- Ni6SrP2 (space group Cmmm): r²SCAN atomic volume 14.0 Å3/atom
- Hf4GaC2Bi (space group P-6m2): r²SCAN atomic volume 17.1 Å3/atom
- HfSc3P4 (space group Cmmm): r²SCAN atomic volume 18.5 Å3/atom
- Zn5Ni6Mn (space group Cmmm): r²SCAN atomic volume 11.7 Å3/atom